Computed values

Q: What does r2SCAN give for C impurity on an interstitial site at the 35.4° Σ27 (1 -4 1)/(-11 -4 5) asymmetric boundary in bcc Mo (site ranked 21 of 67 from the most stable by a learned potential, 0.79 solute atoms per nm²)?
A: The shortest C-Mo contact is 2.04 Å, the C solute Bader net charge is -1.55 e and the volume of the C solute's Voronoi cell is 9.8 Å3.